crystal  symmetry  system  method  remark  electronic density of states near the Fermi level (within about 0.2 eV) [states/eV per atom]
orthorhombic Ag2In2GaSn3  C222  -  PBEsol+D3(BJ)  doubtful  0.347
orthorhombic LaCoH5  Immm  at 2 GPa  TASK  -  0.083